low-density a-InGaZnO4 (ρ = 5.53 g/cm³), Ga atom (bonded to 4 O; 3.32 Å from the defect) at interstitial H (charge +1; as a hydroxyl; nearest metals Ga at 2.5 Å, In at 2.7 Å, In at 2.7 Å, In at 2.8 Å and Zn at 3.1 Å) | LAK on r2SCAN geometries (remark: such values missed their lab check; a learned potential made the glass; the sign means little, as η is near 1) | quadrupole coupling C_Q of ⁷¹Ga 16.4 MHz